IrBaSb (space group P213), Mössbauer signal from 193Ir nuclei
functional: r2SCAN+rVV10
Ir Mössbauer shift δ (w.r.t. Ir metal): 0.35 mm/s